SCAN gives Sr2ZrRuO6 (space group I4/m) a DOS within ~0.2 eV of EF of 0.710 states/eV per atom and a highest spin moment of any atom of 0.000 μB.

DFT (PBEsol) predicts that MoTiTe4 (space group P4/mmm) (-0.75% biaxial strain in the (001) plane) has a lattice constant a of 4.703 Å, a c of 6.729 Å, a ρ of 7.300 g/cm3, an average nearest-neighbor distance ⟨dNN⟩ of 2.878 Å, a d_min(Ti–first shell) of 2.912 Å and a distance from Ti to its farthest first-shell neighbor of 2.912 Å.